Simulation summary

Crystal & Symmetry & Method & Volume per atom [Å³ per atom] \\
\hline
Si$_8$Ge$_3$C$_3$Sn$_2$ & P3m1, #156 & DFT (r2SCAN) & 18.5 \\